the aqueous cleavage of the Si-Ge bond of SiH3-GeH3 (a cluster model of SiGe) by acid hydrolysis with H3O⁺, 3 further explicit waters, etchant at 1 mol/L, direct path with no adduct by ωB97M-V/SMD//B3LYP-D4 (remark: this method missed its lab check; probably too high, as the hydronium must stay beside the bond) => electronic energy ΔE of the prereaction complex referenced to the free reactants -19.8 kJ/mol, electronic energy of the transition state relative to the separated reactants, Si-O forms, Si-Ge breaks and 2 H transfers 108.0 kJ/mol, E_elec(PC) rel. to isolated reactants -65.2 kJ/mol
aqueous reaction Si(NHSiH3)(OH)2-NHSiH3 + HF + HCl (Si–N cleavage, silicon nitride cluster model), reactants plus 3 explicit H2O, preformed etchant complex conc. 1 M, associative mechanism by ωB97M-V/SMD//B3LYP-D4 (remark: this method missed its lab check) => electronic energy ΔE of the prereaction complex referenced to the free reactants -74.5 kJ/mol, TS1 electronic energy relative to infinitely separated reactants (Si-F bond forming, 3 H transfers) -52.3 kJ/mol, electronic energy of the adduct intermediate relative to the separated reactants -112.3 kJ/mol, electronic energy of TS2 (Si-N bond cleavage) relative to the separated reactants -91.1 kJ/mol, E_elec(PC) rel. to isolated reactants -140.8 kJ/mol
the aqueous cleavage of the B-O bond of B(OH)2-OSi(OH)3 (a cluster model of borosilicate glass) by OH⁻, 1 further explicit water, etchant at 1 mol/L, associative path by ωB97M-V/SMD//B3LYP-D4 (remark: this method missed its lab check; with so few waters the separated reactants lie too high, so the etchant seems too reactive) => electronic energy ΔE of the prereaction complex referenced to the free reactants -104.6 kJ/mol, TS1 electronic energy relative to infinitely separated reactants (B-O bond forming, 2 H transfers) -57.4 kJ/mol, electronic energy of the adduct intermediate relative to the separated reactants -118.5 kJ/mol, electronic energy of TS2 (B-O bond cleavage) relative to the separated reactants -66.4 kJ/mol, E_elec(PC) rel. to isolated reactants -115.7 kJ/mol
SiGe oxide etching by acid hydrolysis with H3O⁺(aq) (cluster Ge(OH)3-OSiH3, Ge-O bond broken), associative pathway, 4 additional explicit waters, etchant concentration 1 mol/L by ωB97M-V/SMD//B3LYP-D4 (remark: this method missed its lab check; probably too high, as the hydronium must stay beside the bond) => electronic energy ΔE of the prereaction complex referenced to the free reactants -45.2 kJ/mol, electronic energy change from the separated reactants to the first transition state (forming the Ge-O bond) -26.9 kJ/mol, electronic energy of INT1 (adduct) relative to the isolated reactants -40.9 kJ/mol, ΔE(TS2, H transfer) relative to separated reactants -20.8 kJ/mol, electronic energy of the adduct intermediate IM2 with respect to the separated reactants -26.7 kJ/mol, third-step (H transfer) transition-state electronic energy relative to the reactants at infinite separation -19.5 kJ/mol
aqueous AlCl2(H2O)-NH2 + HF reaction (Al–N cleavage, AlN cluster model), explicit solvation by 3 further H2O, 1 mol dm⁻³ etchant, mechanism in which the metal first coordinates the new ligand by ωB97M-V/SMD//B3LYP-D4 (remark: this method missed its lab check; includes the metal's uptake of water; the metal may hold too few waters) => electronic energy ΔE of the prereaction complex referenced to the free reactants -91.9 kJ/mol, electronic energy change from the separated reactants to the first transition state (forming the Al-F bond) -32.5 kJ/mol, E_el(intermediate) − E_el(separated reactants) with the bond intact and a new non-H2O ligand on the metal -116.3 kJ/mol, ΔE(TS2, Al–N cleavage + H transfer) vs. separated reactants -50.5 kJ/mol, E_elec(PC) rel. to isolated reactants -104.6 kJ/mol
aqueous Zr(OH)3-OZr(OH)3 + H3PO4 reaction (Zr–O cleavage, ZrO2 cluster model), no extra explicit H2O, [etchant] = 1 M, pathway where the new group coordinates to the metal first by ωB97M-V/SMD//B3LYP-D4 (remark: this method missed its lab check; includes the metal's uptake of water; the metal may hold too few waters; forms with a further bridge, which can be much lower, were left out) => electronic energy ΔE of the prereaction complex referenced to the free reactants -82.2 kJ/mol, electronic energy change from the separated reactants to the first transition state (forming the Zr-O bond) -82.5 kJ/mol, electronic energy of the first intermediate (bond intact, new non-water ligand on the metal) relative to the separated reactants -94.2 kJ/mol, ΔE(TS2, H transfer) relative to separated reactants -90.9 kJ/mol, ΔE_el of INT2 vs. separated reactants (scissile bond intact, new non-aqua ligand on the metal) -144.0 kJ/mol, third-step (H transfer) transition-state electronic energy relative to the reactants at infinite separation -107.9 kJ/mol
the aqueous cleavage of the Si-Ge bond of Si(OH)3-Ge(SiH3)3 (a cluster model of SiGe) by water, 3 further explicit waters, in pure water, associative path by ωB97M-V/SMD//B3LYP-D4 (remark: this method missed its lab check) => electronic energy ΔE of the prereaction complex referenced to the free reactants -52.5 kJ/mol, electronic energy change from the separated reactants to the first transition state (forming the Si-O bond) -5.2 kJ/mol, electronic energy of INT1 (adduct) relative to the isolated reactants -8.2 kJ/mol, ΔE(TS2, Si–Ge cleavage + H transfer) vs. separated reactants 7.0 kJ/mol, ΔE_el(separated reactants → IM2, bond broken and new group on the central atom) -29.2 kJ/mol, third-step (H transfer) transition-state electronic energy relative to the reactants at infinite separation -12.7 kJ/mol
aqueous AlCl2(H2O)-AsH2 + H3PO4 reaction (Al–As cleavage, AlAs cluster model), explicit solvation by 3 further H2O, 1 mol dm⁻³ etchant, mechanism in which the metal first coordinates the new ligand by ωB97M-V/SMD//B3LYP-D4 (remark: this method missed its lab check; includes the metal's uptake of water; the metal may hold too few waters) => electronic energy ΔE of the prereaction complex referenced to the free reactants -62.5 kJ/mol, H-transfer TS1 electronic energy relative to the reactant asymptote -46.6 kJ/mol, electronic energy of the first intermediate relative to the separated reactants (with the bond whole and no new group other than water on the metal) -130.9 kJ/mol, relative electronic energy of TS2 (Al–O bond forming, separated reactants = 0) -90.4 kJ/mol, ΔE_el of INT2 vs. separated reactants (scissile bond intact, new non-aqua ligand on the metal) -156.0 kJ/mol, relative electronic energy of TS3 (Al-As scission, separated reactants set to zero) -148.2 kJ/mol
Si–Ge bond cleavage in Si(GeH3)(OH)2-GeH3 (a cluster model of SiGe) by HF2⁻ in aqueous solution, associative pathway, 4 additional explicit waters, etchant concentration 1 mol/L by ωB97M-V/SMD//B3LYP-D4 (remark: this method missed its lab check) => electronic energy ΔE of the prereaction complex referenced to the free reactants -45.3 kJ/mol, electronic energy change from the separated reactants to the first transition state (forming the Si-F bond) -24.4 kJ/mol, electronic energy of INT1 (adduct) relative to the isolated reactants -39.0 kJ/mol, electronic energy of TS2 (Si-Ge bond cleavage) relative to the separated reactants -26.9 kJ/mol, ΔE_el(separated reactants → IM2, bond broken and new group on the central atom) -39.5 kJ/mol, electronic energy of TS3 (2 H transfers) relative to the separated reactants -21.3 kJ/mol
aqueous oxidation of the Si-Sb bond of Si(OH)3-SbH2 (a cluster model of antimony-doped silicon) by H2O2, microsolvated by 3 additional H2O, c(etchant) = 1 mol/L, oxidation in multiple steps by ωB97M-V/SMD//B3LYP-D4 (remark: this method missed its lab check) => electronic energy ΔE of the prereaction complex referenced to the free reactants -43.7 kJ/mol, electronic energy of the first transition state (Si–O bond formation with hydrogen transfer) with respect to the isolated reactants 10.9 kJ/mol, electronic energy of the adduct intermediate relative to the separated reactants 6.2 kJ/mol, SCF energy of TS2 relative to the separated reactants, Sb-O bond making, Si-Sb and O-O bond rupture with H transfer 37.0 kJ/mol, E_elec(PC) rel. to isolated reactants -485.0 kJ/mol
aqueous silicon–carbon bond hydrolysis facilitated by 1,2-diaminoethane in the Si(OH)2F–CH3 cluster representing a low-κ organosilicate, associative pathway, 3 additional explicit waters, etchant concentration 1 mol/L by ωB97M-V/SMD//B3LYP-D4 (remark: this method missed its lab check) => electronic energy ΔE of the prereaction complex referenced to the free reactants -60.2 kJ/mol, TS1 electronic energy relative to infinitely separated reactants (Si-O bond forming, 2 H transfers) -15.0 kJ/mol, electronic energy of the adduct intermediate relative to the separated reactants -44.4 kJ/mol, ΔE‡_elec (separated reactants → TS2, Si–C bond rupture, 2 × H transfer) 74.0 kJ/mol, E_elec(PC) rel. to isolated reactants -143.3 kJ/mol
aqueous SiF3-NHSi(CH3)3 + H3PO4 reaction (Si–N cleavage, SiCN cluster model), associative pathway, 3 additional explicit waters, etchant concentration 1 mol/L by ωB97M-V/SMD//B3LYP-D4 (remark: this method missed its lab check) => electronic energy ΔE of the prereaction complex referenced to the free reactants -30.0 kJ/mol, electronic energy change from the separated reactants to the first transition state (forming the Si-O bond) -36.7 kJ/mol, electronic energy of INT1 (adduct) relative to the isolated reactants -54.4 kJ/mol, ΔE(TS2, H transfer) relative to separated reactants -48.3 kJ/mol, electronic energy of the adduct intermediate IM2 with respect to the separated reactants -92.3 kJ/mol, electronic energy of TS3 (Si–O bond formation) relative to separated reactants -65.4 kJ/mol
aqueous cleavage of the Ge-Ge bond of Ge(OH)-Ge at a corner of a ten-atom cage cut from germanium and capped with H, as on a (111) face (a cluster model of germanium) by HF, associative pathway, 3 additional explicit waters, etchant concentration 1 mol/L by ωB97M-V/SMD//B3LYP-D4 (remark: this method missed its lab check) => electronic energy ΔE of the prereaction complex referenced to the free reactants -39.9 kJ/mol, electronic energy change from the separated reactants to the first transition state (forming the Ge-F bond) 44.8 kJ/mol, electronic energy of INT1 (adduct) relative to the isolated reactants 32.7 kJ/mol, ΔE_el(separated reactants → IM2, bond broken and new group on the central atom) 72.5 kJ/mol, third-step (H transfer) transition-state electronic energy relative to the reactants at infinite separation 89.2 kJ/mol, E_elec(PC) rel. to isolated reactants -42.7 kJ/mol
aqueous oxidation of the Si-Si bond of SiH(OSiH3)(SiH3)-SiH3 (a cluster model of silicon's native oxide) by H2O2 with F⁻, nonconcerted oxidation, 3 additional explicit H₂O, 1 M preformed etchant complex by ωB97M-V/SMD//B3LYP-D4 (remark: this method missed its lab check) => electronic energy ΔE of the prereaction complex referenced to the free reactants -43.5 kJ/mol, electronic energy of the first transition state (Si–O bond formation with hydrogen transfer) with respect to the isolated reactants -5.7 kJ/mol, electronic energy of the adduct intermediate relative to the separated reactants -7.3 kJ/mol, ΔE(TS2) relative to separated reactants, Si-O formation with Si-Si and O-O cleavage and H transfer 29.3 kJ/mol, E_elec(PC) rel. to isolated reactants -582.8 kJ/mol
the aqueous cleavage of the Zr-N bond of ZrF3-NH2 (a cluster model of the oxidised surface of a nitride of Zr) by HF2⁻, 3 further explicit waters, etchant at 1 mol/L, a path on which the metal first binds the new group by ωB97M-V/SMD//B3LYP-D4 (remark: this method missed its lab check; includes the metal's uptake of water; the metal may hold too few waters) => electronic energy ΔE of the prereaction complex referenced to the free reactants -208.9 kJ/mol, electronic energy of the first transition state (Zr–F bond formation with hydrogen transfer) with respect to the isolated reactants -192.4 kJ/mol, electronic energy of the first intermediate (bond intact, new non-water ligand on the metal) relative to the separated reactants -240.3 kJ/mol, relative electronic energy of TS2 (Zr–F bond forming, separated reactants = 0) -225.2 kJ/mol, ΔE_el of INT2 vs. separated reactants (scissile bond intact, new non-aqua ligand on the metal) -283.7 kJ/mol, relative electronic energy of TS3 (Zr-N scission, separated reactants set to zero) -243.8 kJ/mol
the aqueous cleavage of the Zr-O bond of ZrF3-OZr(OH)3 (a cluster model of ZrO2) by water, 3 further explicit waters, in pure water, hydrolysis by ωB97M-V/SMD//B3LYP-D4 (remark: this method missed its lab check; includes the metal's uptake of water; the metal may hold too few waters; forms with a further bridge, which can be much lower, were left out) => electronic energy ΔE of the prereaction complex referenced to the free reactants -170.8 kJ/mol
aqueous oxidation of the Si-Si bond of SiF3-SiH2PH2 (a cluster model of phosphorus-doped silicon) by H2O2, microsolvated by 3 additional H2O, c(etchant) = 1 mol/L, oxidation in multiple steps by ωB97M-V/SMD//B3LYP-D4 (remark: this method missed its lab check) => electronic energy ΔE of the prereaction complex referenced to the free reactants -31.1 kJ/mol, electronic energy change from the separated reactants to the first transition state (forming the Si-O bond) -23.8 kJ/mol, electronic energy of INT1 (adduct) relative to the isolated reactants -25.5 kJ/mol, ΔE(TS2, H transfer) relative to separated reactants -18.4 kJ/mol, electronic energy of the adduct intermediate IM2 with respect to the separated reactants -23.9 kJ/mol, electronic energy of the third transition state relative to the separated reactants (Si-O forms, Si-Si breaks, O-O breaks and H transfer) 5.1 kJ/mol